When a free-standing (100) film of 8 cation layers cut from rutile (P42/mnm) TiO2 (bare) is calculated with one-shot HSE06 on r2SCAN+rVV10 orbitals and geometries (remark: not checked against measurements; these methods wrongly put other TiO2 phases below rutile), the energy above the bulk P42/mnm rutile phase is 159.4 meV per cation.